DFT results

At the r2SCAN on HSE06 geometries level, a tin–oxygen defect pair (Sn_Ga–O_i) in InGaZnO4 (P2/m) (Ga and Zn ordered in rows, charge 0, spin 1/2, about C1 symmetry, nucleus: Ga with 5 O at 1.84 to 2.06 Å, 1.84 Å from the atom with the most spin) (remark: this charge is never the stable one) shows a ⁶⁹Ga quadrupole coupling constant of 12.3 MHz and a net spin within the atom's Voronoi cell of -0.002 electrons.

According to PBE0-D3(BJ)//ωB97X-D3(BJ), the gas-phase DEA reaction SiO(OH) + e⁻ → Si(OH)⁻ + O (remark: not checked against measurements) has a thermochemical reaction threshold ΔE(0 K) of 5.07 eV.

At the r2SCAN + Boltzmann transport with a constant mean free path level, CrB4 (Pnnm) (r2SCAN-relaxed structure, c < a < b) (remark: this method missed its lab check; the bands' parts of the mean Hall coefficient nearly cancel, so unequal scattering could change even its sign; so anisotropic that a polycrystal's value can lie far from the mean) shows an apparent Hall density at T = 295 K based on the magnitude of the average R_H of 1.05 ×10²² cm⁻³ and a μ_H/λ at 295 K (mean free path λ in nm) of 1.29 cm² V⁻¹ s⁻¹.

At the B2GP-PLYP-D3(BJ)//ωB97X-D3(BJ) level, the gas-phase dissociative ionization e⁻ + Ru(EtCp)(CO) → Ru(EtCp) + CO⁺ + 2 e⁻ (remark: not checked against measurements) shows a thermochemical reaction threshold ΔE(0 K) of 16.57 eV.